Computed values

Sn2NiPdCu4 (Pmm2), -2% biaxial strain in the (001) plane; DFT-PBEsol; DOS within ~0.2 eV of EF 0.380 states/eV per atom; strain energy per atom 7.465 meV/atom; average in-plane stress (tensile positive) -4.327 GPa